DFT results

[ωB97M-V//ωB97X-D3(BJ)] gas-phase dissociation MgCpCl⁻ → MgCp⁻ + Cl (remark: not checked against measurements): dissociation energy at 0 K = 4.14 eV
[ωB97M-V//ωB97X-D3(BJ)] gas-phase dissociation YCl2(SMe)⁺ → YCl2 + SMe⁺ (rearranged) (remark: not checked against measurements): dissociation energy at 0 K = 2.98 eV
[ωB97M-V//ωB97X-D3(BJ)] gas-phase dissociation WHEt5⁻ (rearranged) → WEt5 + H⁻ (remark: not checked against measurements): dissociation energy at 0 K = 2.65 eV
[ωB97M-V//ωB97X-D3(BJ)] gas-phase dissociation BMe(NMe2)2⁺ → BMe(NMe2) + NMe2⁺ (rearranged) (remark: not checked against measurements): dissociation energy at 0 K = 2.93 eV
[ωB97M-V//ωB97X-D3(BJ)] gas-phase dissociation MoCl(NCMe)2⁺ (rearranged) → Mo(NCMe)2 + Cl⁺, NCMe: acetonitrile (remark: not checked against measurements): dissociation energy at 0 K = 11.19 eV
[ωB97M-V//ωB97X-D3(BJ)] gas-phase dissociation MnCp(CO)(CNMe)⁻ → Mn(CO)(CNMe) + Cp⁻, CNMe: methyl isocyanide (remark: not checked against measurements; spin-contaminated): dissociation energy at 0 K = 2.79 eV
[ωB97M-V//ωB97X-D3(BJ)] gas-phase dissociation Se(NEtMe)2⁻ (in loosely held pieces) → Se(NEtMe) + NEtMe⁻ (remark: not checked against measurements): dissociation energy at 0 K = 1.26 eV
[ωB97M-V//ωB97X-D3(BJ)] gas-phase dissociation MgCp(iPr)⁺ → MgCp + iPr⁺ (remark: not checked against measurements): dissociation energy at 0 K = 2.26 eV
[ωB97M-V//ωB97X-D3(BJ)] the gas-phase dissociation Hf(SMe)4⁺ → Hf(SMe)3 + SMe⁺ (rearranged) (remark: not checked against measurements): dissociation energy at 0 K = 3.60 eV
[ωB97M-V//ωB97X-D3(BJ)] the gas-phase dissociation Ti(NMe2)⁺ → Ti + NMe2⁺ (rearranged) (remark: not checked against measurements; a ground state's spin is unsure): dissociation energy at 0 K = 2.63 eV
[ωB97M-V//ωB97X-D3(BJ)] gas-phase dissociation NbF4(OtBu)⁺ (in loosely held pieces) → NbF4 + OtBu⁺ (rearranged) (remark: not checked against measurements): dissociation energy at 0 K = 0.30 eV
[ωB97M-V//ωB97X-D3(BJ)] gas-phase dissociation SbCl3(PMe3)⁻ → SbCl2(PMe3)⁻ + Cl (remark: not checked against measurements): dissociation energy at 0 K = 2.74 eV
[ωB97M-V//ωB97X-D3(BJ)] the gas-phase dissociation NbPhF4⁻ → NbF4 + Ph⁻ (remark: not checked against measurements): dissociation energy at 0 K = 3.61 eV
[ωB97M-V//ωB97X-D3(BJ)] gas-phase dissociation Y(NEtMe)2(OH)⁺ (rearranged) → Y(NEtMe)2 + OH⁺ (remark: not checked against measurements): dissociation energy at 0 K = 11.79 eV
[ωB97M-V//ωB97X-D3(BJ)] gas-phase dissociation Al(NMe2)3⁺ → Al(NMe2)2 + NMe2⁺ (rearranged) (remark: not checked against measurements): dissociation energy at 0 K = 2.30 eV
[ωB97M-V//ωB97X-D3(BJ)] gas-phase dissociation ZrH(iPr)3⁻ (rearranged) → Zr(iPr)3⁻ (rearranged) + H (remark: not checked against measurements): dissociation energy at 0 K = 3.21 eV